When a neutral Pt vacancy (V$_{Pt}$) (next to 4 Sb and 2 Sn) in Pt$_{2}$SnSb$_{3}$ (Pm, #6) (24-atom host supercell, chemical potentials taken from the elemental phases) is calculated with PET-MAD-S 1.6 (machine-learned potential), the formation energy is 3.11 eV.
When a neutral Se vacancy (V$_{Se}$) (next to 2 Mg and 4 Pb) in MgPbSe$_{2}$ (P-1, #2) (32-atom host supercell, chemical potentials taken from the elemental phases) is calculated with DFT-PBEsol, the formation energy is 2.43 eV.
When a (11-20)-oriented surface of La$_{2}$ZnVO$_{6}$ (R-3, #148) (8.4 Å thick film) is calculated with DFT-HSE06, the computed E$_{g}$ is 2.99 eV.
We ran MACE-MPA-0 (machine-learned potential) on a substitutional Fe impurity at the Nb site (Fe$_{Nb}$) in a sheet of NbTe$_{2}$ (niobium ditelluride) (sublattice concentration 1/12) and found that its substitution energy E$_{sub}$ is 1.32 eV.
When Ba$_{3}$Sr$_{3}$Sn$_{2}$Te$_{8}$ (Pm, #6) is calculated with DFT-HSE06, the cell volume per atom is 39.3 Å^3/atom.
When a (111)-oriented surface of Sr$_{2}$RuH$_{6}$ (Fm-3m, #225) (13.0 Å thick film) is calculated with DFT-HSE06, the CBM depth below vacuum is 0.73 eV.
We ran DFT-HSE06 on a substitutional W impurity at the Bi site (W$_{Bi}$) (site 2 of 2) in monoclinic barium bismuthate (C2/m, #12) (sublattice concentration 1/6) (remark: doubtful: it includes the strain energy of another functional's geometry) and found that its substitution energy E$_{sub}$ is -5.26 eV.
When a substitutional Pb impurity at the vanadium site (Pb$_{V}$) in VPd$_{3}$ (Pm-3m, #221) (sublattice concentration 1/8) is calculated with PET-OMat-S (machine-learned potential) (remark: not the ground state), the substitution energy E$_{sub}$ is 0.06 eV.
When Pb$_{2}$Ti$_{3}$O$_{8}$ (C2/m, #12) is calculated with HISS, the computed E$_{g}$ is 3.68 eV.
We ran r2SCAN+SOC on a (101)-oriented surface of Sc$_{3}$Ru$_{2}$Al (P4/mmm, #123) (12.3 Å thick film) and found that its electronic density of states near the Fermi level (within about 0.2 eV) is 0.627 states/eV per atom.
When Sc4PdNi3 (R-3m) is calculated with PET-OMat-S (machine-learned potential), the heat of formation is -0.58 eV atom⁻¹.
When NaNiAsO$_{4}$ (R-3, #148) is calculated with DFT-HSE06, the computed width of the largest electronic gap close to E$_{F}$ is 4.530 eV, the computed HOMO-LUMO energy gap ΔE$_{HL}$ is 4.530 eV and the maximum local spin moment is 1.754 μB.
We ran PET-OMAD-S (machine-learned potential) on a substitutional Au impurity at the Pt site (Au$_{Pt}$) in LiLaPtSn (F-43m, #216) (sublattice concentration 1/8) and found that its substitution energy E$_{sub}$ is 0.56 eV.
When a neutral Ti vacancy (next to 1 Ti, 12 Zn and 3 Zr) in ZrTi3Zn8 (P3m1) (36-atom cell) is calculated with DFT-r2SCAN, the mean outward displacement of first-shell atoms from the defect site is 0.004 Å and the maximum host-atom displacement is 0.091 Å.
We ran PET-MAD-S 1.6 (machine-learned potential) on a neutral Pt vacancy (V$_{Pt}$) (next to 6 Cu and 6 Pt) in Pt$_{7}$Cu$_{2}$ (P-31m, #162) (27-atom supercell, Pt-rich conditions) and found that its formation energy is 0.95 eV.
We ran DFT-HSE06 on a substitutional S impurity at the O site (S$_{O}$) (site 1 of 3) in Y$_{3}$O$_{4}$Cl (Cmcm, #63) (sublattice concentration 1/16) and found that its computed width of the largest electronic gap close to E$_{F}$ is 4.967 eV and its computed HOMO-LUMO energy gap ΔE$_{HL}$ is 4.967 eV.